Simulation summary

Ge2SeCTe5 (P3m1)
functional: PBE
remark: doubtful: it includes the strain energy of another functional's geometry
E_form: 0.48 eV atom⁻¹

ErFe10Ge2 (P4/nmm, #129)
functional: PBE
average volume per atom: 13.1 Å3/atom

Au2Al5 (I4/mmm, #139), at a pressure of 8 GPa
functional: SevenNet-l3i5 (machine-learned potential)
average volume per atom: 15.6 Å3/atom

Pb4ZnSe5 (I4/mmm, #139)
functional: GFN1-xTB (tight binding)
bulk modulus B: 76 GPa